Calculated properties

monoclinic ZrO2 in P21/c, Se on O's site, on the O site with 4 Zr neighbours at a mean 2.21 Å, net spin 0 μB at charge +6 and 1 μB at charge +5, in a metastable form at charge +6 | DFT-r2SCAN (remark: it has rearranged away from the named sites; one charge is never the lowest (negative U); an unsure charge correction; from an extrapolated curve; such values missed their lab check) | reorganization energy in charge state +6, from the optimized geometry of charge state +5: 1.66 eV
3C-SiC in F-43m, fluorine at the carbon position, total magnetic moment 1 μB for q = +2 and 0 μB for q = +1 | HISS (remark: such values missed their lab check) | reorganization energy in charge state +2, from the optimized geometry of charge state +1: 1.19 eV | reorganization energy in charge state +1, from the optimized geometry of charge state +2: 0.61 eV
AlN, tungsten at the aluminum position, total magnetic moment 3 μB for q = 0 and 4 μB for q = -1 | DD-r2SCAN (remark: the spin is unsure; such values missed their lab check) | reorganization energy in charge state 0, from the optimized geometry of charge state -1: 0.99 eV | Huang–Rhys factor for lattice relaxation after the charge-state change -1 → 0, evaluated in charge state 0: 29 | ħω_eff, charge state q = 0, along the 0/-1 configuration coordinate: 29 meV | reorganization energy in charge state -1, from the optimized geometry of charge state 0: 0.75 eV | Huang–Rhys factor for lattice relaxation after the charge-state change 0 → -1, evaluated in charge state -1: 23 | ħω_eff, charge state q = -1, along the 0/-1 configuration coordinate: 25 meV
ordered Hf0.5Zr0.5O2 in Pc, silver at the hafnium position, total magnetic moment 0 μB for q = -1 and 1 μB for q = -2 | HISS (remark: such values missed their lab check) | reorganization energy in charge state -1, from the optimized geometry of charge state -2: 1.16 eV | Huang–Rhys factor for lattice relaxation after the charge-state change -2 → -1, evaluated in charge state -1: 23 | ħω_eff, charge state q = -1, along the -1/-2 configuration coordinate: 45 meV | reorganization energy in charge state -2, from the optimized geometry of charge state -1: 1.31 eV | Huang–Rhys factor for lattice relaxation after the charge-state change -1 → -2, evaluated in charge state -2: 27 | ħω_eff, charge state q = -2, along the -1/-2 configuration coordinate: 43 meV